Simulation summary

| crystal | space group | theory | result |
|---|---|---|---|
| Ru3Rh3Pt | P63/m | r²SCAN | number of 4d electrons per ruthenium atom in filled states 7.1; ruthenium 4d band centre (filled states only, Fermi level at zero) -3.28 eV; number of 4d electrons per rhodium atom in filled states 8.1; rhodium 4d band centre (filled states only, Fermi level at zero) -3.30 eV; number of 5d electrons per platinum atom in filled states 8.7; platinum 5d band centre (filled states only, Fermi level at zero) -4.59 eV |
| RbFe$_2$PdCl$_8$ | #12 | r2SCAN+U+rVV10 | electron density-of-states effective mass 13 m_e; electron effective density of states (Nc) at 300 K 1.2e+21 cm⁻³; separation between the lowest conduction band and the next one of the same spin 0.01 eV; hole effective mass m$_p$* 2.4 m_e; hole DOS mass m$_{dh}$ 2.8 m_e; hole effective density of states (Nv) at 300 K 1.2e+20 cm⁻³ |
| La$_2$IrPdAg | #129 | r²SCAN | intraband plasma frequency 3.79 eV; root mean square (RMS) electron velocity on the Fermi surface 6.31 ×10⁵ m/s; bulk resistivity × electron mean free path 22.6 ×10⁻¹⁶ Ω m²; minimum unscreened plasma frequency 2.45 eV; maximum plasma frequency 4.31 eV; ρλ along the most favorable axis 18.0 ×10⁻¹⁶ Ω m² |
| Sc$_2$SnC | #194 | r²SCAN | resistivity × MFP, worst axis 114 ×10⁻¹⁶ Ω m² |
| AgSF | #2 | r²SCAN | intensity reflection coefficient at 450 nm 30 %; intensity reflection coefficient at 550 nm 42 %; intensity reflection coefficient at 633 nm 42 %; intensity reflection coefficient at 650 nm 43 % |
| Cu4CoGe2S7 | C2 | r²SCAN | incompressibility 83 GPa |
| V2Ni3Si | P63/mmc | r²SCAN | net magnetic moment μ 0.65 μ_B/atom |
| CsGdZnS$_3$ | #63 | r2SCAN+rVV10 | net magnetic moment μ 0.00 μ_B/atom |
| HfRh4Zn2Al | P4/mmm | r²SCAN | average volume per atom 14.2 Å3/atom |
| Ba$_2$Au$_3$Sb | #69 | r²SCAN | average volume per atom 30.0 Å3/atom |
| TaVIr$_2$Si$_2$ | #6 | r²SCAN | first-neighbor distance r(Ir–Si) 2.46 Å; first-neighbor distance r(V–Ir) 2.46 Å; first-neighbor distance r(Ta–Ir) 2.53 Å |
| Ba2Pt4Bi3Sb | P-4m2 | r2SCAN+rVV10 | first-neighbor distance r(Pt–Bi) 2.74 Å; first-neighbor distance r(Pt–Sb) 2.74 Å; first-neighbor distance r(Ba–Pt) 3.57 Å |